Ag$_2$MnS$_4$Si (space group I-42m, tetragonal); PBEsol (remark: doubtful: two programs disagree under PBEsol); electron effective mass: 1.94 m_0
CrRh$_7$ (space group Fm-3m, cubic), point defect V$_\text{Cr}$ (q = 0), in the rhodium-rich limit, using a cell of 32 atoms; HSE06 (remark: doubtful: it includes the strain energy of another functional's geometry); defect formation enthalpy ΔH$_f$: 1.51 eV
Hf$_2$Si (space group I4/mcm, tetragonal), point defect Ag$_\text{Hf}$, 1 out of 16; HSE06 (remark: doubtful: it includes the strain energy of another functional's geometry); energy of substitution: 2.77 eV
AsGa$_2$In$_5$P$_6$ (space group R3m, rhombohedral), point defect As$_\text{Ga}$ (q = 0) (next to 1 As and 3 P), supercell size: 42 atoms; HSE06; calculated largest gap near E$_F$: 0.662 eV; calculated gap between the highest occupied and lowest unoccupied levels: 0.662 eV